Computed values

With rev-vdW-DF2//r²SCAN+rVV10, we obtain for the reaction HfCp(NMe2)3 → C11H22HfN3* + H* (by C-H scission; HfCp(NMe2)3 = (cyclopentadienyl)tris(dimethylamido)hafnium) at a full inhibitor layer of iodoethane (bound by EtI → C2H4* + I* + ½ H2; 2.5 per nm²) on bare Ru(0001) (1.57 nm² cell) (remark: not checked against measurements; a product has no bond to the surface, and might desorb) a reaction energy (from the separated reactants to the adsorbed products) of -0.13 eV.

Calculations on an O atom (bonded to 2 Ga and 1 Zn; 3.00 Å from the defect) at an O vacancy (charge 0; the missing O was bonded to 1 In, 2 Ga and 1 Zn; nearest metals Ga at 1.7 Å, Ga at 1.7 Å, Zn at 1.8 Å, In at 2.7 Å and Ga at 3.2 Å) in amorphous 1:3:6 indium-gallium-zinc oxide with r2SCAN meta-GGA (remark: such values missed their lab check; a learned potential made the glass) yield a quadrupole coupling C_Q of ¹⁷O of 4.97 MHz and a field-gradient asymmetry η of 0.26.

Calculations on HF attack on a SiH(GeH3)2-GeH3 cluster representing SiGe with Si–Ge bond rupture in aqueous medium (extra explicit waters: 3, etchant: 1 M, mechanism: associative) with r²SCAN-D4/SMD//B3LYP-D4 (remark: this method missed its lab check; the change with temperature is unreliable; ωB97M-V's barriers for Ge and SiGe are far above those from measured etch rates) yield a log10 of the Eyring rate per bond in s⁻¹ (80 °C, 1 mol/L of etchant) of -4.1.

With r²SCAN+rVV10, we obtain for HfCl4 adsorbed on a bare amorphous HfO2 slab (associative (non-dissociative) adsorption at 0.84 nm⁻²) (remark: not checked against measurements; partly dissociated, with a bond stretched by over 18%; one small patch, and a learned potential made the glass; at best metastable, as a reacted form is lower in r2SCAN+rVV10) an adsorption energy (negative if bound) of -3.71 eV.

Calculations on Ir(CH2CHCH2)2(CH2CHCH)* on Ir(211) with optB88-vdW//rev-vdW-DF2 (remark: the same calculation in rev-vdW-DF2 missed its lab check; some starts fell apart, so it may be short-lived) yield a formation energy (against Ir(s), CH4(g) and H2(g)) of 5.32 eV.

With r2SCAN meta-GGA, we obtain for C substituting for Ga at the Ga core of a 90° Shockley partial in GaAs (F-43m) (Burgers vector 1/6⟨112⟩, line along ⟨110⟩, glide plane (111), core structure: glide set, with the double-period reconstruction, one defect per 16.0 Å of line) (remark: this method missed its lab check in Si; includes the potential of a charged line, which depends on the cell) a binding energy to the dislocation (positive if they attract, charge +1) of 1.23 eV.

With rev-vdW-DF2, we obtain for substitutional In at the Ru site 1.3 Å below the Al-terminated RuAl(100) surface (remark: this method missed its lab check on pure metals) a substitution energy (In taken from gaseous InH3 minus 3/2 H2, Ru returned to solid Ru) of 0.09 eV and a segregation energy (from the like site 4.3 Å deep, negative if this site is favored) of 1.08 eV.

With PBEsol on rescaled r²SCAN geometries, we obtain for a freestanding (001) thin film (t = 0.62 nm) of Ru2Si (Pnma) (10-atomic-layer slab, both surfaces Si-terminated, unrelaxed spacing of 0.24 Å to the subsurface Ru layer, T = 300 K, transport along [100]) (remark: not checked against measurements) a ballistic conductance per width (Fermi level shifted by -0.2 eV) of 5.37 G₀/nm, a ballistic conductance per width (Fermi level shifted by -0.1 eV) of 4.49 G₀/nm, a ballistic conductance per width (Fermi level shifted by +0.1 eV) of 6.17 G₀/nm and a ballistic conductance per width (Fermi level shifted by +0.2 eV) of 6.09 G₀/nm.

With PBE0-D3(BJ), we obtain for the gas-phase reaction LaCl2Br → LaCl2 + Br a La-Br distance to the leaving ligand in the reactant of 2.735 Å, a total Wiberg-Mayer bond order to the leaving ligand of 1.02, a relaxed force constant of the bond that breaks of 137 N/m, a Bader charge on the leaving ligand in the reactant of -0.69 e and an electronic dissociation energy to unrelaxed fragments of 466 kJ/mol.

With HSE06 on r²SCAN geometries, we obtain for an O atom (bonded to 2 In and 1 Ga; 2.81 Å from the defect) at an O vacancy (charge +2; the missing O was bonded to 2 In and 1 Ga; nearest metals Ga at 2.1 Å, In at 2.5 Å, In at 2.5 Å, Ga at 2.6 Å and Ga at 3.3 Å) in amorphous InGaZnO4 (a-InGaZnO4) (remark: such values missed their lab check; a learned potential made the glass) a quadrupole coupling C_Q of ¹⁷O of 4.18 MHz.

With transition-state theory on optB88-vdW//r²SCAN+rVV10, we obtain for Mo(CO)6 adsorbed on a full inhibitor layer of trimethoxy(propyl)silane (bound by Si(nPr)(OMe)3 + H* → SiC5H13O2* + CH4O; 2.8 per nm²) on amorphous SiO2 with 4.1 OH/nm² (A = 1.45 nm², P = 10 Pa) (remark: not checked against measurements; one patch of a glass that a learned potential made; the slab has a lower form; with estimated vibrations) a log10 of the equilibrium fractional coverage by the intact molecule, ignoring reactions (250 °C) of -7.1.

With r²SCAN with a full core hole, we obtain for an O atom (neighbours In at 2.11 Å (which has 6 O), In at 2.12 Å (6 O), In at 2.21 Å (6 O)) in amorphous 5:1:3 indium-gallium-zinc oxide (defect-free, melt-quenched sample 1, broadened by 1 eV, energy scale aligned to the experimental peak of ZnO) (remark: not checked against measurements; a learned potential made the glass) a peak cross-section of the O K-edge absorption (1st of 4 peaks) of 0.92 Mb, a peak cross-section of the O K-edge absorption (2nd of 4 peaks) of 0.74 Mb, a peak cross-section of the O K-edge absorption (3rd of 4 peaks) of 0.41 Mb and a peak cross-section of the O K-edge absorption (4th of 4 peaks) of 0.44 Mb.